Calculated properties

Task: estimate the r2SCAN result for TiCoRuGa (F-43m).
Answer: mass density 8.88 g/cm3, decomposition energy ΔEd (compound minus competing phases) -4 meV/atom, cohesive energy 5.24 eV per atom and DOS at EF 0.06 per eV per atom

Q: What does r2SCAN give for hexagonal diamond Si (P63/mmc)?
A: The rigidity modulus is 68 GPa and the Young's modulus (Y) is 165 GPa.
When Si (Fd-3m) is measured, the shear modulus is 68.9 GPa and the Young's modulus is 165 GPa.